Simulation summary

Compound, Functional, Remark, Barrier to pass through the sheet from its deepest site [eV]
Sc single atom on free-standing 1L h-BN with a 5-7-7-5 Stone-Wales defect, rev-vdW-DF2 on r²SCAN+rVV10 geometries, "not checked against measurements; the highest hop lies on one face, not in the crossing", 3.32
V adatom on free-standing 1H-MoSe2 monolayer with a Mo monovacancy, rev-vdW-DF2 on r²SCAN+rVV10 geometries, not checked against measurements; leaving the opening costs more, 6.05